{"formula": "CaHfO2F2", "sg": "R3m", "case": "neutral Ca vacancy, supercell of 24 atoms", "xc": "DFT (PBEsol)", "remark": "doubtful", "computed gap between filled and empty levels [eV]": 0.000}
{"formula": "TiSn2S3Se3", "sg": "P3m1", "case": "neutral Se vacancy (site 1 of 3), 36-atom cell, chemical potentials of the pure elements", "xc": "DFT (PBEsol)", "remark": "doubtful: it includes the strain energy of another functional's geometry", "formation energy [eV]": 1.22}
{"formula": "NiAgAl2", "sg": "R-3m", "case": "(11-20) surface, 8.4 Å film", "xc": "DFT (PBEsol)", "mean distance to the nearest neighbour [Å]": 2.492, "distance between the film's outermost nuclei [Å]": 7.216, "shortest distance between two atoms [Å]": 2.325}
{"formula": "Li-Na-Pb compound Li2NaPb", "sg": "Fm-3m", "xc": "DFT (r2SCAN)", "lattice constant a [Å]": 6.975, "density [g/cm³]": 4.778, "mean distance to the nearest neighbour [Å]": 3.020, "mean distance from Pb to its 8 nearest neighbours [Å]": 3.020}
{"formula": "lithium barium nitride Li4BaN2", "sg": "I41/amd", "case": "(110) surface, 4.1 Å thick", "xc": "PBE+D4", "electron affinity [eV]": 1.94}
{"formula": "ZrTiSiGe", "sg": "P21/m", "xc": "PET-MAD-S 1.6 (machine-learned potential)", "formation energy [eV per atom]": -0.80}
{"formula": "Pt3Se4Te2", "sg": "P3m1", "case": "In on the Pt site (site 3 of 3), substituted fraction x = 1/12", "xc": "rev-vdW-DF2", "lattice constant a [Å]": 3.910, "lattice constant c [Å]": 15.15, "mean distance from the doped site to its 6 nearest neighbours [Å]": 2.756, "change in volume per atom [%]": 1.626}
{"formula": "MoSi2C3", "sg": "P3m1", "case": "neutral Si vacancy (site 4 of 4), 48-atom cell, chemical potentials of the pure elements", "xc": "DFT (LDA)", "remark": "doubtful: it includes the strain energy of another functional's geometry", "formation energy [eV]": 6.00}